We ran HSE06 on Cu3TaAs2I2 (Cmm2) (+0.75% biaxial strain in the (010) plane) and found that its computed minimum vertical band gap is 1.571 eV.
When K3Mo2O7I (P63/mmc) (on the lattice of K3Mo2O7Br) is calculated with AM05 (remark: doubtful), the electron effective mass m* is 3.73 mₑ.
When rutile TiO2 (P42/mnm) (+4.5% shear strain between [001] and [100]) is calculated with GFN1-xTB (tight binding), the computed band gap is 1.45 eV. As measured, unstrained TiO2 (rutile, P42/mnm) has a band gap of 3.02 eV.
We ran MACE-MPA-0 (machine-learned potential) on TiRu3O8 (C2/m) (-1% uniaxial strain along [001]) and found that its total energy per atom referenced to zero strain is 0.319 meV per atom and its uniaxial tensile stress (negative in compression) is -0.935 GPa.